DFT results

Formula & Space group & Case & Functional & Remark & Largest atomic spin magnetic moment [μB] & Strain energy per atom [meV/atom] & Average in-plane normal stress (+ tensile, − compressive) [GPa] \\
\hline
Cs2MoF5 & P4/mmm & +1.5% biaxial strain in the (001) plane, other dimensions held & r²SCAN & not the ground state & 1.951 & 1.238 & 0.557 \\